{"formula": "Pd4AuGa", "sg": "Cmmm", "xc": "r²SCAN", "elastic constant C44 [GPa]": 74.4, "elastic constant C55 [GPa]": 31.8, "elastic constant C66 [GPa]": 79.2}
{"formula": "Ba2Mg4Zn3Al", "sg": "P-4m2", "xc": "r²SCAN", "mean Bader basin volume V_Bader of Ba [Å3]": 30.3, "mean Bader basin volume V_Bader of Mg [Å3]": 11.1, "mean Bader basin volume V_Bader of Zn [Å3]": 40.6, "mean Bader basin volume V_Bader of Al [Å3]": 40.0}
{"formula": "Sc3ZrCu8", "sg": "P3m1", "xc": "r²SCAN", "reflectivity (450 nm) [%]": 49, "reflectivity (550 nm) [%]": 57, "reflectivity (633 nm) [%]": 56, "reflectivity (650 nm) [%]": 58}
{"formula": "La5YS6", "sg": "C2/m", "xc": "r²SCAN", "E_form [eV per atom]": -2.4}
{"formula": "Ca2NiSbO6", "sg": "P21/m", "xc": "r2SCAN+U", "magnetic moment per atom [μ_B/atom]": 0.1}
{"formula": "CaIrZnGa", "sg": "Amm2", "xc": "r²SCAN", "d_NN(Ir–Ga) [angstrom]": 2.51, "d_NN(Ir–Zn) [angstrom]": 2.56, "d_NN(Ca–Ir) [angstrom]": 2.88}
{"formula": "LiCl·2H2O", "sg": "P21/c", "xc": "r2SCAN+rVV10", "in-plane electron mass [m0]": 0.51, "electron DOS effective mass [m0]": 0.51, "N_C (300 K) [per cm³]": 9e+18, "energy separation between the two lowest conduction bands [eV]": 1.65, "m_h* [m0]": 5.7, "m_h* (∥ layers) [m0]": 4.3}
{"formula": "Tl2LaCu3F12", "sg": "P-1", "xc": "r2SCAN+U", "magnetic moment per atom [μ_B/atom]": 0.1}
{"formula": "C4H4Cl6Ga2N2", "sg": "P21/c", "xc": "r2SCAN+rVV10", "CBM effective mass [m0]": 28.00}
{"formula": "Zr2AgN", "sg": "Cmcm", "xc": "r²SCAN", "EFG tensor eigenvalue V_zz for Ag [×10²¹ V/m²]": 9.19, "quadrupole asymmetry parameter for silver": 0.04, "EFG tensor eigenvalue V_zz for N [×10²¹ V/m²]": -0.23, "quadrupole asymmetry parameter for nitrogen": 0.25, "unsigned quadrupole coupling constant (QCC) of N [MHz]": 0.116, "highest ν_NQR(N) [MHz]": 0.094}
{"formula": "Rb2TcCl4F2", "sg": "C2/m", "xc": "r2SCAN+rVV10", "unsigned quadrupole coupling constant (QCC) of Tc [MHz]": 25.4, "highest ν_NQR(Tc) [MHz]": 4.23, "EFG tensor eigenvalue V_zz for Cl [×10²¹ V/m²]": 14.7, "quadrupole asymmetry parameter for chlorine": 0.13, "unsigned quadrupole coupling constant (QCC) of Cl [MHz]": 29.1, "highest ν_NQR(Cl) [MHz]": 14.6}
{"formula": "C12H18N4", "sg": "P21/c", "xc": "r2SCAN+rVV10", "compression modulus [GPa]": 12}
{"formula": "Rb3La2PuS6", "sg": "C2/m", "xc": "r2SCAN+rVV10", "Pu local moment [μB]": 4.74}
{"formula": "LaV2Ir2", "sg": "I4/mmm", "xc": "r²SCAN", "average interband ε₂ between 800 and 2500 nm": 35}
{"formula": "SrPd3B", "sg": "I4mm", "xc": "r²SCAN", "EFG tensor eigenvalue V_zz for Sr [×10²¹ V/m²]": -1.78, "quadrupole asymmetry parameter for strontium": 0.00, "unsigned quadrupole coupling constant (QCC) of Sr [MHz]": 13.1, "highest ν_NQR(Sr) [MHz]": 2.18, "EFG tensor eigenvalue V_zz for B [×10²¹ V/m²]": -0.64, "quadrupole asymmetry parameter for boron": 0.00}
{"formula": "MnCr2Se4", "sg": "C2/m", "xc": "GW (G₀W₀@r2SCAN)", "calculated band gap E_g [eV]": 1.4}
{"formula": "NbFeSn", "sg": "F-43m", "xc": "r²SCAN", "average volume per atom [Å³ per atom]": 18}
{"formula": "Zr2Cu2In", "sg": "Cmmm", "xc": "r²SCAN", "Cu–Cu nearest-neighbor distance [angstrom]": 2.46, "d_NN(Cu–In) [angstrom]": 2.67, "d_NN(Zr–Cu) [angstrom]": 2.77}
{"formula": "NiRhB", "sg": "C2/m", "xc": "r²SCAN", "mean Bader basin volume V_Bader of Ni [Å3]": 9.9, "mean Bader basin volume V_Bader of Rh [Å3]": 13.5, "mean Bader basin volume V_Bader of B [Å3]": 6.5}
{"formula": "O1-lithium titanium disulfide", "xc": "r²SCAN", "ε″ (interband, 0.5 eV)": 27, "ε″ (interband, 0.75 eV)": 8.6, "ε″ (interband, 1 eV)": 3.3, "ε″ (interband, 1.25 eV)": 1.7, "ε″ (interband, 1.5 eV)": 0.73, "ε″ (interband, 2 eV)": 0.73}
{"formula": "Tl3Zn2NiF9", "sg": "P-3m1", "xc": "r2SCAN+U", "magnetic moment per atom [μ_B/atom]": 0.0}
{"formula": "magnesium tetrafluoroborate (Mg(BF4)2)", "sg": "C2/m", "xc": "r2SCAN+rVV10", "mean Bader basin volume V_Bader of Mg [Å3]": 4.8, "mean Bader basin volume V_Bader of B [Å3]": 1.0, "mean Bader basin volume V_Bader of F [Å3]": 14.4}
{"formula": "LiInZrBr6", "sg": "P-31c", "xc": "r2SCAN+rVV10", "5s orbital population per In atom (occupied states)": 1.9, "In 5s-band center vs. VBM (occupied states) [eV]": -2.52, "5p orbital population per In atom (occupied states)": 0.8, "4d orbital population per Zr atom (occupied states)": 2.5, "4p orbital population per Br atom (occupied states)": 5.4, "Br 4p-band center vs. VBM (occupied states) [eV]": -2.89}
{"formula": "Sr2AuSi3", "sg": "Fmmm", "xc": "r²SCAN", "color coordinate L*": 70, "a* coordinate in CIELAB color space": -2, "yellowness (b*)": -3, "C* value in CIELAB color space": 4}